Calculated properties

compound & space group & system & theory & remark & result \\
\hline
Ta-W-Mo compound TaW₅Mo & Fmm2, No. 42 & vanadium substituting for tungsten (site 1 of 5), 10% V & vdW-DF2 & - & DOS near EF (about ±0.4 eV) 0.508 states/eV per atom \\
barium bismuth selenide Ba₈Bi₅Se & I4̄, No. 82 & neutral barium vacancy (9-fold site), 28-atom cell & DFT-PBEsol & - & DOS near EF (about ±0.4 eV) 0.708 states/eV per atom \\
ZnGeAs2 & P-4m2 & Bi substituting for Ge, 1 in 8 & optPBE-vdW & - & DOS near EF (about ±0.4 eV) 0.134 states/eV per atom \\
lanthanum gold silver germanide LaAuAgGe₂ & I4̄m2, No. 119 & nickel substituting for gold, 20% Ni & DFT-HSE06 & - & DOS near EF (about ±0.4 eV) 0.248 states/eV per atom \\
titanium cobalt germanide Ti₄Co₇Ge₆ & Im3̄m, No. 229 & rhenium substituting for titanium, 1 in 8 & HSEsol & - & DOS near EF (about ±0.4 eV) 0.438 states/eV per atom \\
delta-tungsten monocarbide & - & cadmium substituting for tungsten, 1 in 18 & DFT-r2SCAN & - & DOS near EF (about ±0.4 eV) 0.198 states/eV per atom \\
Nb-Cu compound Nb₄Cu₃ & Cmmm, No. 65 & hafnium substituting for niobium (15-fold site), 1 in 16 & optPBE-vdW & - & DOS near EF (about ±0.4 eV) 0.914 states/eV per atom \\
manganese cobalt germanide Mn₂CoGe & F4̄3m, No. 216 & - & vdW-DF2 & doubtful & DOS near EF (about ±0.4 eV) 0.921 states/eV per atom; spin polarisation near the Fermi level 45.50 %; highest spin magnetic moment among all atomic sites 2.931 μ_B \\
Hf-Nb-Mo compound Hf₂NbMo₃ & R3̄m, No. 166 & tungsten substituting for hafnium, 1 in 8 & DFT-HSE06 & - & DOS near EF (about ±0.4 eV) 0.400 states/eV per atom \\
scandium manganese iron carbide ScMnFe₂C & P4/mmm, No. 123 & neutral carbon vacancy, 40-atom cell & DFT-r2SCAN & - & DOS near EF (about ±0.4 eV) 0.866 states/eV per atom; spin polarisation near the Fermi level -32.17 %; total magnetic moment per cell 23.82 μ_B; highest spin magnetic moment among all atomic sites 3.155 μ_B \\
Ti8Ta2Rh & P-1 & Nb substituting for Ti (next to 1 Rh, 1 Ta and 9 Ti), 1 in 24 & HSE03 & - & DOS near EF (about ±0.4 eV) 0.951 states/eV per atom \\
Ti-Rh-Al compound Ti₆Rh₇Al₁₆ & Fm3̄m, No. 225 & - & TM & - & DOS near EF (about ±0.4 eV) 0.574 states/eV per atom \\
Pt-Pd-Ni compound PtPdNi₆ & P4/mmm, No. 123 & cobalt substituting for palladium, 1 in 4 & DFT-r2SCAN & - & DOS near EF (about ±0.4 eV) 1.049 states/eV per atom; spin polarisation near the Fermi level -70.93 %; total magnetic moment per cell 23.48 μ_B; highest spin magnetic moment among all atomic sites 2.003 μ_B \\
pyrite iridium(IV) oxide & - & cadmium substituting for iridium, 1 in 16 & BEEF-vdW & doubtful: the average over energy may be far from the value at the Fermi level itself, and can even change the other way & DOS near EF (about ±0.4 eV) 0.620 states/eV per atom \\
Sb₂SiV₄ & C2/c, No. 15 & - & optB88-vdW & - & DOS near EF (about ±0.4 eV) 0.869 states/eV per atom \\
diindium sulfide & R3̄m, No. 166 & thallium substituting for indium (3-fold site), 1 in 16 & MS0 & - & DOS near EF (about ±0.4 eV) 0.315 states/eV per atom \\
AlB2-type ZrB2 & P6/mmm & Pb substituting for Zr, 1 in 8 & r2SCAN+SOC & - & DOS near EF (about ±0.4 eV) 0.141 states/eV per atom \\
As₂PS₃Y₆ & P1̄, No. 2 & neutral arsenic vacancy, 36-atom cell & DFT-PBEsol & - & DOS near EF (about ±0.4 eV) 0.334 states/eV per atom \\
yttrium copper oxide Y₃CuO & Cmcm, No. 63 & - & DFT-r2SCAN & - & DOS near EF (about ±0.4 eV) 0.736 states/eV per atom \\
Hf-Zr-V compound HfZrV₄ & F4̄3m, No. 216 & titanium substituting for hafnium, 1 in 4 & DFT-r2SCAN & - & DOS near EF (about ±0.4 eV) 1.964 states/eV per atom \\
barium chromium nickel arsenide BaCrNiAs₂ & I4̄m2, No. 119 & neutral barium vacancy, 25-atom cell & rVV10 & - & DOS near EF (about ±0.4 eV) 0.507 states/eV per atom; spin polarisation near the Fermi level 19.60 %; total magnetic moment per cell 7.782 μ_B; highest spin magnetic moment among all atomic sites 1.984 μ_B \\
titanium gallium nitride Ti₃Ga₂N & P4₁32, No. 213 & sulfur substituting for nitrogen, 1 in 4 & BEEF-vdW & - & DOS near EF (about ±0.4 eV) 0.672 states/eV per atom \\
lanthanum manganese germanide LaMnGe & P4/nmm, No. 129 & neutral germanium vacancy, 24-atom cell & DFT-PBEsol & - & DOS near EF (about ±0.4 eV) 1.003 states/eV per atom; spin polarisation near the Fermi level -38.93 %; total magnetic moment per cell 15.89 μ_B; highest spin magnetic moment among all atomic sites 2.339 μ_B \\
FeCoGa2 & P4/mmm & neutral Ga vacancy, 32-atom cell & DFT-r2SCAN & - & DOS near EF (about ±0.4 eV) 0.638 states/eV per atom; spin polarisation near the Fermi level -44.18 %; highest spin magnetic moment among all atomic sites 2.798 μ_B \\